| Crystal | Space group | Case | Method | Remark | Result |
|---|---|---|---|---|---|
| spinel Yb<sub>2</sub>MnSe<sub>4</sub> | - | neutral Mn-on-Yb antisite, 28-site supercell | EV93 | 4f moments left out | density of states within about 0.4 eV of the Fermi energy 0.100 states/eV per atom; spin polarization near E<sub>F</sub> 97.47 %; total spin magnetic moment of the cell 24 Bohr magnetons; max. atomic spin moment m<sub>s</sub> 4.251 Bohr magnetons |
| Sc<sub>8</sub>N<sub>5</sub> | R-3m | neutral Sc vacancy (site 3 of 4), 52-site supercell | r²SCAN | - | density of states within about 0.4 eV of the Fermi energy 0.417 states/eV per atom |
| Ti<sub>2</sub>Ru<sub>3</sub>IrAl<sub>2</sub> | P4/mmm | - | SCAN | - | density of states within about 0.4 eV of the Fermi energy 0.313 states/eV per atom |
| La5As4Bi | R-3m | neutral La vacancy (site 2 of 3), 40-atom cell | PBEsol | - | density of states within about 0.4 eV of the Fermi energy 0.377 states/eV per atom |
| Au<sub>4</sub>In<sub>2</sub>Sb | P2<sub>1</sub>/m | neutral In vacancy (6-fold site), 28-site supercell | PBEsol | - | density of states within about 0.4 eV of the Fermi energy 0.382 states/eV per atom |
| Mg<sub>5</sub>Pt<sub>20</sub>Zn<sub>13</sub>Sn<sub>2</sub> | I4 | closely spaced impurity pair | BEEF-vdW | - | density of states within about 0.4 eV of the Fermi energy 0.230 states/eV per atom |
| HfMoS<sub>2</sub>Te<sub>2</sub> | Cm | - | LDA | - | density of states within about 0.4 eV of the Fermi energy 0.446 states/eV per atom |
| Sr<sub>2</sub>LaMg<sub>3</sub>Pd<sub>6</sub>Hg<sub>3</sub> | F222 | - | MS2 | - | density of states within about 0.4 eV of the Fermi energy 0.427 states/eV per atom |
| ZrNb<sub>2</sub>N<sub>3</sub> | R32 | neutral Nb vacancy (site 2 of 2), 48-site supercell | PBEsol | - | density of states within about 0.4 eV of the Fermi energy 0.317 states/eV per atom |
| Au<sub>2</sub>Ag<sub>7</sub>InSn<sub>2</sub> | Amm2 | neutral Ag vacancy (next to 8 Ag and 4 Au), 36-site supercell | vdW-DF3-opt1 | doubtful | density of states within about 0.4 eV of the Fermi energy 0.301 states/eV per atom |
| TiMoCo<sub>6</sub> | P4/mmm | Al replacing Co (next to 8 Co, 2 Mo and 2 Ti), 1 in every 24 substituted | r²SCAN | - | density of states within about 0.4 eV of the Fermi energy 0.790 states/eV per atom |
| Nb<sub>2</sub>Rh<sub>9</sub>Zn | P4/mmm | neutral Zn-on-Nb antisite, 48-site supercell | r2SCAN+SOC | - | density of states within about 0.4 eV of the Fermi energy 0.835 states/eV per atom |
| Ti<sub>6</sub>CuAl<sub>5</sub> | Cmmm | Mo replacing Ti (next to 6 Al, 2 Cu and 4 Ti), 1 in every 18 substituted | PBEsol | - | density of states within about 0.4 eV of the Fermi energy 0.864 states/eV per atom |
| ScZn2 | P-62m | W substituting for Sc, 1 in 9 | PBEsol | - | density of states within about 0.4 eV of the Fermi energy 0.508 states/eV per atom |
| MgZnGa | C2/m | - | HSE06 | - | density of states within about 0.4 eV of the Fermi energy 0.264 states/eV per atom |
| BaLaSi<sub>2</sub> | Cmcm | - | PBEsol | - | density of states within about 0.4 eV of the Fermi energy 0.667 states/eV per atom |
| Mo3Sb | Pm-3n | - | WC | - | density of states within about 0.4 eV of the Fermi energy 0.711 states/eV per atom |
| Ru3Rh2Co7 | P3m1 | - | r²SCAN | - | density of states within about 0.4 eV of the Fermi energy 0.955 states/eV per atom; spin polarization near E<sub>F</sub> -25.67 %; max. atomic spin moment m<sub>s</sub> 1.982 Bohr magnetons |
| Ca<sub>2</sub>HfTaN<sub>4</sub> | P2/m | neutral Hf vacancy, 32-site supercell | r²SCAN | - | density of states within about 0.4 eV of the Fermi energy 0.009 states/eV per atom |
| SrCa3Pt | Pm-3m | neutral Sr-on-Pt antisite, 40-atom cell | vdW-DF-cx | - | density of states within about 0.4 eV of the Fermi energy 0.730 states/eV per atom |
| WTiC2 | Pmm2 | - | r2SCAN+SOC | - | density of states within about 0.4 eV of the Fermi energy 0.684 states/eV per atom |
| ScIr<sub>2</sub>In | Fm-3m | - | LDA | doubtful: the average over energy may be far from the value at the Fermi level itself, and can even change the other way | density of states within about 0.4 eV of the Fermi energy 0.358 states/eV per atom |
| δ-Pd<sub>2</sub>Al<sub>3</sub> | P-3m1 | Lu replacing Pd, 1 in every 12 substituted | HSE06 | - | density of states within about 0.4 eV of the Fermi energy 0.183 states/eV per atom |
| YMn2Ge2 | I4/mmm, No. 139 | neutral yttrium vacancy, 25-atom cell | SCAN | - | density of states within about 0.4 eV of the Fermi energy 0.535 states/eV per atom; spin polarization near E<sub>F</sub> -32.44 %; total spin magnetic moment of the cell 38.19 Bohr magnetons; max. atomic spin moment m<sub>s</sub> 3.819 Bohr magnetons |
| Zr<sub>2</sub>MoGe<sub>6</sub> | C222 | neutral Mo-on-Zr antisite, 36-site supercell | LDA | - | density of states within about 0.4 eV of the Fermi energy 0.360 states/eV per atom |
| Pt<sub>5</sub>S<sub>3</sub>Se<sub>6</sub>Te | P3m1 | neutral native S interstitial, 45-site supercell | rVV10 | - | density of states within about 0.4 eV of the Fermi energy 0.278 states/eV per atom |
| CaY2SnN | P4/mmm | neutral N interstitial, 30-atom cell | LDA | - | density of states within about 0.4 eV of the Fermi energy 0.373 states/eV per atom |
| Zr<sub>3</sub>Ti<sub>3</sub>NbN<sub>7</sub> | Cm | C replacing N (site 1 of 7), 1 in every 21 substituted | r²SCAN | - | density of states within about 0.4 eV of the Fermi energy 0.379 states/eV per atom |
| ordered BaSn<sub>0.75</sub>Ge<sub>2.25</sub> | Cm | - | r²SCAN | - | density of states within about 0.4 eV of the Fermi energy 0.392 states/eV per atom |
| SrY<sub>2</sub>Sn<sub>9</sub> | P4/mmm | - | rev-vdW-DF2 | - | density of states within about 0.4 eV of the Fermi energy 0.490 states/eV per atom |
| MgCu<sub>5</sub>Ga<sub>2</sub> | P4/mmm | neutral O in an interstitial position, 32-site supercell | GAM | - | density of states within about 0.4 eV of the Fermi energy 0.255 states/eV per atom |
| ZrCo2BSi | I4mm | Zn substituting for Co, 1 in 10 | SOGGA | - | density of states within about 0.4 eV of the Fermi energy 0.574 states/eV per atom |